First-principles data

ZnCd₂MgO₄ [Imma, orthorhombic] by r²SCAN -> u_rms(Zn) along a at 298 K 0.078 Å, square root of the b-axis mean-square displacement of Zn at 298 K 0.080 Å, root mean square atomic displacement (Zn, ∥ c, 298 K) 0.081 Å, u_rms(O) along a at 298 K 0.080 Å, square root of the b-axis mean-square displacement of O at 298 K 0.081 Å, root mean square atomic displacement (O, ∥ c, 298 K) 0.081 Å
Zn₂SiF₈ [C2/m, monoclinic] by r²SCAN -> u_rms(F) along a at 298 K 0.102 Å, square root of the b-axis mean-square displacement of F at 298 K 0.110 Å, root mean square atomic displacement (F, ∥ c, 298 K) 0.106 Å
ZnCuAgSiTe₄ [I-4, tetragonal] by r²SCAN+rVV10 -> root mean square atomic displacement (Ag, ∥ c, 298 K) 0.161 Å, u_rms,⊥c(Ag, 298 K) 0.152 Å, root mean square atomic displacement (Cu, ∥ c, 298 K) 0.129 Å, u_rms,⊥c(Cu, 298 K) 0.139 Å, root mean square atomic displacement (Zn, ∥ c, 298 K) 0.135 Å, u_rms,⊥c(Zn, 298 K) 0.130 Å
FeGeMoO₆ [P4₂nm, tetragonal] by r²SCAN+U -> root mean square atomic displacement (Fe, ∥ c, 298 K) 0.060 Å, u_rms,⊥c(Fe, 298 K) 0.065 Å, root mean square atomic displacement (Ge, ∥ c, 298 K) 0.052 Å, u_rms,⊥c(Ge, 298 K) 0.057 Å, root mean square atomic displacement (Mo, ∥ c, 298 K) 0.049 Å, u_rms,⊥c(Mo, 298 K) 0.054 Å
AlBeLa₃S₇ [P6₃, hexagonal] by r²SCAN -> root mean square atomic displacement (S, ∥ c, 298 K) 0.094 Å, u_rms,⊥c(S, 298 K) 0.093 Å
CrCoS₃ [P2₁/m, monoclinic] by r²SCAN -> u_rms(Co) along a at 298 K 0.063 Å, square root of the b-axis mean-square displacement of Co at 298 K 0.062 Å, root mean square atomic displacement (Co, ∥ c, 298 K) 0.072 Å, u_rms(Cr) along a at 298 K 0.084 Å, square root of the b-axis mean-square displacement of Cr at 298 K 0.074 Å, root mean square atomic displacement (Cr, ∥ c, 298 K) 0.077 Å
CuAlTeS [I212121] by r²SCAN -> u_rms(Te) along a at 298 K 0.093 Å, square root of the b-axis mean-square displacement of Te at 298 K 0.099 Å, root mean square atomic displacement (Te, ∥ c, 298 K) 0.096 Å, u_rms(S) along a at 298 K 0.096 Å, square root of the b-axis mean-square displacement of S at 298 K 0.097 Å, root mean square atomic displacement (S, ∥ c, 298 K) 0.098 Å
MgBe2N2 [P-3m1] by r²SCAN -> root mean square atomic displacement (Mg, ∥ c, 298 K) 0.062 Å, u_rms,⊥c(Mg, 298 K) 0.061 Å, root mean square atomic displacement (Be, ∥ c, 298 K) 0.064 Å, u_rms,⊥c(Be, 298 K) 0.065 Å, root mean square atomic displacement (N, ∥ c, 298 K) 0.056 Å, u_rms,⊥c(N, 298 K) 0.055 Å
ZnCuP₂O₇ [P-1, triclinic] by r²SCAN -> u_rms(Cu) along a at 298 K 0.069 Å, square root of the b-axis mean-square displacement of Cu at 298 K 0.075 Å, root mean square atomic displacement (Cu, ∥ c, 298 K) 0.109 Å, u_rms(Zn) along a at 298 K 0.088 Å, square root of the b-axis mean-square displacement of Zn at 298 K 0.082 Å, root mean square atomic displacement (Zn, ∥ c, 298 K) 0.100 Å
CrMnO₃ [P-1, triclinic] by r²SCAN+U -> u_rms(Mn) along a at 298 K 0.058 Å, square root of the b-axis mean-square displacement of Mn at 298 K 0.058 Å, root mean square atomic displacement (Mn, ∥ c, 298 K) 0.055 Å, u_rms(Cr) along a at 298 K 0.054 Å, square root of the b-axis mean-square displacement of Cr at 298 K 0.055 Å, root mean square atomic displacement (Cr, ∥ c, 298 K) 0.055 Å
Hg2SiTe4 [I-4] by r²SCAN+rVV10 -> root mean square atomic displacement (Hg, ∥ c, 298 K) 0.172 Å, u_rms,⊥c(Hg, 298 K) 0.154 Å, root mean square atomic displacement (Si, ∥ c, 298 K) 0.114 Å, u_rms,⊥c(Si, 298 K) 0.111 Å, root mean square atomic displacement (Te, ∥ c, 298 K) 0.124 Å, u_rms,⊥c(Te, 298 K) 0.121 Å
GeIrSe [P21] by r²SCAN -> u_rms(Se) along a at 298 K 0.061 Å, square root of the b-axis mean-square displacement of Se at 298 K 0.059 Å, root mean square atomic displacement (Se, ∥ c, 298 K) 0.060 Å